Calculated properties

mercury tin selenide (HgSnSe) (space group P3m1, No. 156), (011̄2) surface plane, outermost layer Sn, subsurface Se by r²SCAN+rVV10 → work function φ 3.88 eV
CsV₂OS₂ (space group P4/mmm, No. 123), (102) surface plane, outermost layer half a layer of V, subsurface S by r2SCAN → work function φ 3.13 eV
Er₂Ni₂In intermetallic (space group Cmmm, No. 65), (001) surface plane, outermost layer half a layer of Er, subsurface Ni₂In by r2SCAN → work function φ 3.15 eV
HfFeGe (space group P-62m), (10-10) surface, ending in Hf over Ge by r2SCAN → work function φ 3.90 eV
SrIrIn₄ intermetallic (space group Pmma, No. 51), (001) surface plane, outermost layer Sr, subsurface 2 In by r2SCAN → work function φ 3.13 eV
manganese niobium selenide (Mn₂NbSe₆) (space group C2/m, No. 12), (201̄) surface plane, outermost layer 2 Se, subsurface Se by r²SCAN+rVV10 → work function φ 5.24 eV
Sc₃IrAg₂ intermetallic (space group Cmmm, No. 65), (001) surface plane, outermost layer 3 Ag, subsurface 3 Sc by r2SCAN → work function φ 4.05 eV
CaIn₃Bi₄ intermetallic (space group C2/m, No. 12), (100) surface plane, outermost layer half a layer of Bi, subsurface CaIn₃ by r²SCAN+rVV10 → work function φ 4.26 eV